Computed values

Calculations on the pre-reactive complex for gas-phase ligand exchange between Zr(CH₃)₃Cl and Al(CH₃)₃ to form Zr(CH₃)₄ and Al(CH₃)₂Cl (singlet state) with ωB97X-D3(BJ) yield a Mayer bond order of the additional C–Al bond between the two reactants of 0.77 and a Hirshfeld group charge Q of the atoms originating from the first reactant of -0.08 e.